Calculated properties

Crystal & Symmetry & Case & Method & Result \\
\hline
AlMoNbTi & F$\bar{4}$3m & - & PBE & atomic volume 16 Å^3/atom \\
Mn$_{2}$PCl & P3m1 & ISPIN = 1 & LDA & electronic DOS in a window of about ±0.2 eV centered on the Fermi energy 0.975 states/eV per atom; Fermi velocity averaged over the Fermi surface 1.894 10⁵ m/s \\